First-principles data

Formula & Space group & Functional & K0 [GPa] \\
\hline
Mg2NH & Fd-3m & PET-MAD-S 1.6 (machine-learned potential) & 84 \\
Y2CrMoCSi2 & Cm, no. 8 & PBEsol & 146 \\